Calculated properties

formula, symmetry, system, measured, functional, remark, result
B2 NiAl, Pm-3m, -, -, optB86b-vdW, -, density of states within about 0.2 eV of the Fermi level 0.419 states/eV per atom
In3GaSe4, Pm, "sheet, 1 layer", -, SevenNet-0+D3(BJ) (machine-learned potential), -, cleavage energy 0.29 J/m2
wurtzite MgTe, P63mc, "neutral v_Te, Te-rich environment, 36 atoms per supercell", -, PBE+D3(BJ), doubtful: it includes the strain energy of another functional's geometry, defect formation energy 3.85 eV
ZrTi3O8, Pm, "neutral Ti_i, simulation box of 24 atoms", -, PBEsol, -, net spin moment of the cell 2 μB; largest spin moment on one atom 0.637 μB
Ti4CdAlC2, P-6m2, "Fe_Al, 1 out of 4", -, PBEsol, -, density of states within about 0.4 eV of the Fermi level 0.668 states/eV per atom; spin polarisation near the Fermi level -5.73 %; net spin moment of the cell 2.656 μB; largest spin moment on one atom 2.723 μB
(10-11) alpha-Ga2O3 surface, R-3c, 8.4 Å thick film, Ga2O3 (C2/m): electron affinity 4 eV (approximate), HSE06@PBE, -, electron affinity 5.35 eV
MgZnSc2Al2O8, Imm2, -, -, rigid-ion Morse (force field), -, volume 10.7 Å³/atom
Ni2ZnGa, -, "(110) surface slab, thickness ≈ 8 Å, In substituted for the outermost Ga", -, PBEsol, -, calculated band gap 0.00 eV